Computed values

| Formula | Space group | Functional | Remark | Maximum local moment m_max [μ_B] | net magnetization [T] | Fermi-level spin polarization magnitude [%] | Energy change from FM to the most stable non-FM ordering [meV per magnetic atom] |
|---|---|---|---|---|---|---|---|
| RuMg | #123 | r²SCAN | the magnetic order is undecided | 1.38 | 0.00 | 0.00 | -3 |
| CrNbRuSe6 | P-1 | r2SCAN+rVV10 | - | 2.65 | 0.00 | 0.00 | -5 |